| Formula | Symmetry | System | Method | Result | observed |
|---|---|---|---|---|---|
| fcc Ni | - | (111)-oriented surface, film thickness 4.0 Å | GGA-PBEsol | calculated energy gap 0.00 eV | bulk Ni (Fm-3m): band gap 0 eV (a metal, no gap) |
| tetragonal ordered BiGa0.5Al0.5Sb2 | I-42m | - | LDA | volume per atom 34.3 Å^3/atom | - |
| zinc-blende MgO | - | (110)-oriented surface, film thickness 8.2 Å | GGA-PBE | avg. NN distance r_NN 1.940 angstrom; film thickness measured between the outermost atomic centers 6.419 angstrom; shortest nearest-neighbor distance 1.885 angstrom | - |
| SrGa2 | P6/mmm | neutral Sr vacancy, 24-atom cell, Ga-rich | MACE-MPA-0 (machine-learned potential) | formation enthalpy 1.08 eV | - |